When Si–O bond scission by water in the aqueous phase for silicon oxynitride modeled as the Si(NH₂)₂(OH)-OSiH₃ cluster (microsolvated by 3 additional waters, in pure water, associative channel) is calculated with ωB97M-V/SMD//B3LYP-D4 (remark: this method missed its lab check), the electronic energy of INT3 (adduct) relative to the separated reactants is -102.3 kJ mol⁻¹, the ΔE_elec of TS4 (Si–O cleavage) vs. separated reactants is -37.6 kJ mol⁻¹ and the electronic energy of the product complex relative to the isolated reactants is -88.0 kJ mol⁻¹. We ran HSE06 on r2SCAN geometries on an In atom (bonded to 5 O at 2.05 to 2.27 Å) in amorphous InGaZnO₄ generated with a cooling rate of 3 K/ps (defect-free quenched configuration #8) (remark: such values missed their lab check, which had only other elements; a learned potential made the glass) and found that its nuclear quadrupole interaction constant C_Q(¹¹⁵In) is 400 MHz. When Er-substituted wurtzite GaN (25% cation-site substitution) (cell relaxed to zero stress, single Ga₃₆Er₁₂N₄₈ SQS, lowest-energy polarization inversion path found with no imposed uniformity, 48 f.u.) is calculated with r2SCAN+rVV10 (remark: not checked against measurements), the polarization switching barrier is 95.8 meV per formula unit. We ran rev-vdW-DF2//r2SCAN+rVV10 on OH adsorbed on hydroxylated monoclinic HfO2(-111), with 2.3 terminal OH and 2.3 bridging OH per nm² (non-dissociative adsorption, θ = 0.76 nm⁻²) (remark: not checked against measurements) and found that its adsorption energy E_ads (negative = exothermic) is -1.81 eV.